Computed values

r²SCAN+rVV10 run on ZrAs2O5 in P-1 finished: ΔH_f = -2.19 eV per atom